DFT results

Crystal & Symmetry & Case & Functional & Remark & CBM depth below vacuum [eV] \\
\hline
holmium oxysulfide & No. 164 & (01$\bar{1}$1)-oriented surface, O-terminated, with Ho beneath, from the bulk band edges & DFT-HSE06 & 4f levels left out & 1.9 \\